With DFT (r2SCAN), we obtain for monoclinic Ba₃Sr₃Ca₈ [#12] a magnetisation of 0.013 T.
With DFT (r2SCAN), we obtain for tetragonal CrNi₆In [#123] a magnetisation of 0.17 T and a spin polarisation at Fermi level of 80 %.
With DFT (r2SCAN), we obtain for orthorhombic EuSi₆ON₈ [#44] a magnetisation of 0.43 T.
With DFT (r2SCAN), we obtain for cubic Ba₂YbIrO₆ [#225] a magnetisation of 0.24 T and a spin polarisation at Fermi level of -100 %.
With r²SCAN+U, we obtain for tetragonal CeBi₂O₄Te [#123] a magnetisation of 0.007 T and a spin polarisation at Fermi level of 80 %.
With DFT (r2SCAN), we obtain for La12Al7Si [I4/mcm] a magnetisation of 0.013 T and a spin polarisation at Fermi level of 9 %.
With DFT (r2SCAN), we obtain for tetragonal La₁₂In₃Sn [#123] a magnetisation of 0.076 T and a spin polarisation at Fermi level of 5 %.
Calculations on rhombohedral NiCr₇O₁₂ [#161] with r²SCAN+U yield a magnetisation of 0.17 T and a spin polarisation at Fermi level of 23 %.